Crystal & Symmetry & Theory & Result \\
\hline
Ca$_3$SnTe$_4$ & Pm$\bar{3}$m & DFT-PBEsol & Debye temperature (elastic) 231.8 K; directionally averaged hole effective mass (harmonic mean) 0.051 m_e \\
Sr$_2$MnHgO$_2$Se$_2$ & Cm & PET-OMat-S (machine-learned potential) & Debye temperature (elastic) 225.3 K \\
CdSc$_2$S$_4$ & P$\bar{4}$2m & DFT-PBEsol & Debye temperature (elastic) 205.0 K \\
AgCuGa & P$\bar{6}$m2 & DFT-PBEsol & Debye temperature (elastic) 280.7 K \\
Ga$_3$AlPSb$_3$ & Amm2 & DFT-PBEsol & Debye temperature (elastic) 282.5 K \\
Ag$_6$Ga & C2/m & DFT-PBEsol & Debye temperature (elastic) 222.1 K \\
VPd$_2$Ag & P4/mmm & DFT (r2SCAN) & Debye temperature (elastic) 321.0 K \\
Al4N3P & P3m1 & hybrid DFT (HSE06) & Debye temperature (elastic) 775.4 K \\
tetragonal K$_{3}$RbS$_{2}$ & #115 & DFT-PBEsol & Debye temperature (elastic) 211.6 K \\
YZnGa$_2$ & P4/mmm & DFT-PBEsol & Debye temperature (elastic) 364.6 K \\
Zr$_2$AlSiGe & Imm2 & hybrid DFT (HSE06) & Debye temperature (elastic) 469.2 K \\
Sr$_2$Pd$_2$Ag & Immm & hybrid DFT (HSE06) & Debye temperature (elastic) 200.3 K \\
ZnAu$_2$GeS$_2$Se$_2$ & C2 & DFT-PBEsol & Debye temperature (elastic) 159.4 K \\
Ba$_2$SrAg & P4mm & DFT-PBEsol & Debye temperature (elastic) 136.6 K \\
SrLa$_2$SnO$_6$ & R$\bar{3}$ & DFT-PBEsol & Debye temperature (elastic) 368.8 K \\
Y4AsP2Te & Cmmm & DFT-PBEsol & Debye temperature (elastic) 366.2 K \\
silver aluminium oxide (AgAlO$_2$) & I$\bar{4}$2d & PET-OMAD-S (machine-learned potential) & Debye temperature (elastic) 323.0 K \\
AgAlTe2 & P-4m2 & DFT-PBEsol & Debye temperature (elastic) 187.4 K \\
Ca$_2$AgAlS$_4$ & I$\bar{4}$2m & DFT-PBEsol & Debye temperature (elastic) 153.2 K \\
KMgTeI & P3m1 & DFT-PBEsol & Debye temperature (elastic) 153.4 K \\
IrRh & P-6m2 & DFT-PBEsol & Debye temperature (elastic) 392.5 K \\
NaHgBiBr$_3$Cl$_3$ & P1 & DFT-PBEsol & Debye temperature (elastic) 106.4 K \\
In$_3$NPAs & P3m1 & DFT-PBEsol & Debye temperature (elastic) 259.9 K \\
KLiBe$_2$Sb$_2$ & P$\bar{3}$m1 & DFT-PBEsol & Debye temperature (elastic) 292.6 K \\
HfWTi$_2$C$_4$ & Pmmm & DFT-PBEsol & Debye temperature (elastic) 695.8 K \\
MgSiPBi & I2$_1$2$_1$2$_1$ & BEEF-vdW & Debye temperature (elastic) 246.0 K \\
MgHgS$_2$ & P3m1 & DFT-PBEsol & Debye temperature (elastic) 210.0 K \\
Ba$_2$Ag$_5$BiSe$_6$ & C2/m & PET-MAD-S 1.6+D3(BJ) (machine-learned potential) & Debye temperature (elastic) 191.3 K \\
Al$_5$As$_4$Sb & I$\bar{4}$m2 & DFT (r2SCAN) & Debye temperature (elastic) 378.5 K \\
Ni4MgSb & C2/m & DFT-PBEsol & Debye temperature (elastic) 319.4 K \\
CsRb2Au3Bi2 & R-3m & DFT-PBEsol & Debye temperature (elastic) 108.6 K \\
Mg3ZnY2Si4 & Fmmm & PET-MAD-S 1.6 (machine-learned potential) & Debye temperature (elastic) 423.7 K \\